HSE06 predicts that an O vacancy near the interface of amorphous Al2O3 on amorphous InGaZn4O7 (3.9 Å into the amorphous Al2O3 from interface 2, at a site bonded to 4 Al) (remark: one site in one model; one charge is only metastable; this method missed its lab check) has a transition level above valence band of amorphous InGaZn4O7 (+1/0) of 3.54 eV, a transition level below conduction band of amorphous InGaZn4O7 (+1/0) of -1.06 eV, a transition level above valence band of amorphous Al2O3 (+1/0) of 3.42 eV and a transition level below conduction band of amorphous Al2O3 (+1/0) of 2.02 eV.